DFT results

transition-state theory on rev-vdW-DF2//r²SCAN+rVV10 (no better than guessing on published processes) gives the initial uptake of dicarbonyl(cyclopentadienyl)(ethyl)ruthenium with no inhibitor on bare Ru(0001) versus β-Si3N4(0001) with 6.0 OH and 6.0 NH per nm² (precursor at 10 Pa) (remark: this method missed its lab check on sticking probabilities; first steps on ideal surfaces, not a film's selectivity; the slab has a lower form; this approach missed its lab check on selectivity; uptake on Ru(0001) may be too high) a log10 of the uptake rate ratio, Ru(0001) versus hydroxyl-terminated Si₃N₄, 150 °C of 13.2, a log10 of the uptake rate ratio, Ru(0001) versus hydroxyl-terminated Si₃N₄, 250 °C of 11.7 and a log10 of the uptake rate ratio, Ru(0001) versus hydroxyl-terminated Si₃N₄, 350 °C of 10.6.